Calculated properties

BaAg₂Se₂ (space group C2/c, monoclinic) was studied in r²SCAN+rVV10, where its electron density of states mass equals 0.30 m_e, its effective density of conduction states at 300 K equals 4e+18 per cm³, its distance to the next conduction band equals 0.82 eV, its hole mass equals 1.0 m_e, its hole density of states mass equals 2.1 m_e and its effective density of valence states at 300 K equals 7.4e+19 per cm³.